DFT results

CdSeMoO6, ultrathin sheet, under an in-plane biaxial strain of +1.5% / DFT (r2SCAN) / mean NN distance: 1.807 Å / vertical distance between the top and bottom atoms: 7.744 Å / shortest center-to-vertex distance in the Mo coordination polyhedron: 1.700 Å / distance from Mo to its farthest first-shell neighbor: 1.902 Å